DFT results

According to PBE, Al substituting for Si (next to 3 Hf, 2 Si and 4 Ti) in HfTiSi2 (space group Pmn21) (1 in 16) has a density of states within about 0.4 eV of the Fermi energy of 0.373 states/eV per atom.

At the PBE level, a sheet of TiZrPTe2 shows a density of states within about 0.4 eV of the Fermi energy of 0.444 states/eV per atom.

According to PBEsol, platinum at the cobalt position ($\mathrm{Pt_{Co}}$) (site 2 of 2) in hexagonal NbMoCo$_6$ (space group P$\bar{6}$m2, no. 187) (1 out of 18) has a density of states within about 0.4 eV of the Fermi energy of 0.927 states/eV per atom, a spin polarization P close to the Fermi level of -4.41 %, a M$_{tot}$ per cell of 3.863 μ_B and a maximum local spin moment of 0.320 μ_B.

According to PBEsol, Al substituting for Sn in CdSnSb2 (space group R3m) (1 in 7) has a density of states within about 0.4 eV of the Fermi energy of 0.239 states/eV per atom.

According to PBEsol, orthorhombic TaNbVN$_3$ (space group Amm2, no. 38) has a density of states within about 0.4 eV of the Fermi energy of 0.159 states/eV per atom.

At the PBE level, silver at the lithium position ($\mathrm{Ag_{Li}}$) in beta-LiAl (space group Fd$\bar{3}$m, no. 227) (1 out of 16) shows a density of states within about 0.4 eV of the Fermi energy of 0.182 states/eV per atom.

According to WC, ZrSi2-type HfSi$_2$ has a density of states within about 0.4 eV of the Fermi energy of 0.245 states/eV per atom.

According to PBE, Ir substituting for Pt in half-Heusler MnPtSn (space group F-43m) (25% Ir) has a density of states within about 0.4 eV of the Fermi energy of 0.649 states/eV per atom, a spin polarization P close to the Fermi level of -18.59 %, a M$_{tot}$ per cell of 14.09 μ_B and a maximum local spin moment of 3.611 μ_B.

According to LDA, a neutral ruthenium-on-aluminum antisite ($\mathrm{Ru_{Al}}$) in rhombohedral Ru$_3$Cu$_3$Al$_2$ (space group R$\bar{3}$m, no. 166) (supercell of 32 atoms) has a density of states within about 0.4 eV of the Fermi energy of 0.737 states/eV per atom.

According to r2SCAN+SOC, TiB (space group Pnma) has a density of states within about 0.4 eV of the Fermi energy of 0.486 states/eV per atom.

At the TPSS level, Y substituting for Ca in CaMg4Hf (space group P-6m2) (25% Y) shows a density of states within about 0.4 eV of the Fermi energy of 1.000 states/eV per atom.

According to PBE, silver at the copper position ($\mathrm{Ag_{Cu}}$) in trigonal CoPtCu (space group P3m1, no. 156) (doped with 25% silver) has a density of states within about 0.4 eV of the Fermi energy of 0.940 states/eV per atom, a spin polarization P close to the Fermi level of -63.29 %, a M$_{tot}$ per cell of 7.642 μ_B and a maximum local spin moment of 1.777 μ_B.